{"formula": "monoclinic SnAg5", "sg": "C2/m", "xc": "DFT-r2SCAN", "lattice constant a [Å]": 5.118, "lattice constant b [Å]": 8.870, "lattice constant c [Å]": 5.115, "density [g/cm³]": 9.977, "mean distance to the nearest neighbour [Å]": 2.943, "β of the conventional cell [°]": 109.4}